DFT results

r2SCAN predicts that ordered Sn₀.₅Si₀.₅O₂ (space group P2₁) has an average volume per atom of 11.7 A^3/atom.
r²SCAN+rVV10 gives MnTaTe (space group F-43m) a magnetic moment per atom of 0.00 μ_B/atom.
r2SCAN predicts that Cd₃Ga₂Si₂As₄S₄ (space group P-4) has a shear modulus of 27 GPa and a modulus of elasticity of 68 GPa.
r2SCAN predicts that Pd₅CuZn₃ (space group I4mm) has a bulk elastic modulus of 165 GPa.
perturbation theory (r²SCAN) gives Te₅S (space group C2) (temperature: 300, bands: hse06, carriers: holes, doping: 19) an optical dielectric constant (AMSET input) of 21.2.
an independent-particle absorption spectrum (r²SCAN+rVV10, shifted to HSE06's gap) gives Tl4RaSe7 (space group Pmn21) (remark: by direct transitions alone, 0.19 eV above the indirect gap) a photon energy at which the absorption coefficient reaches 1 μm⁻¹ of 1.13 eV.
r2SCAN predicts that Y₃Ga₃Cr₂O₁₂ (space group Ia-3d) has an average volume per atom of 11.6 A^3/atom.
r2SCAN gives ScTa₃O₆ (space group P-62m) an E_f of -2.90 eV/atom.
r²SCAN+rVV10 gives BaCu₂SiTe₄ (space group Cc) a magnetic moment per atom of 0.00 μ_B/atom.
HSE06 with spin-orbit coupling where it matters predicts that spinel ZnGa₂O₄ has an average electron effective mass of 0.28 m_e.
r2SCAN predicts that Ni₃PtZn₄ (space group P4/mmm) has a magnetic moment per atom of 0.00 μ_B/atom.
rev-vdW-DF2 predicts that Ge2Si2IBr (space group P2/m) has a theoretical density of 4.14 g/cm3 and a decomposition energy ΔEd (compound minus competing phases) of 62 meV/atom.